wurtzite GaN [P6_3mc, no. 186], defect pair of a gallium monovacancy and manganese replacing gallium, charge -3, spin 2, about Cs symmetry, nucleus: Ga with 4 N at 1.92 to 1.96 Å, 3.19 Å from the atom with the most spin, mean of 2 alike by r2SCAN on HSE06 geometries (remark: may be spin-contaminated; the isotropic part lacks core polarization; in a test radical the isotropic part was over 25% off the all-electron value) -> isotropic ⁶⁹Ga hyperfine coupling a 10.7 MHz, axial ⁶⁹Ga hyperfine coupling b (A∥ = a + 2b) 0.66 MHz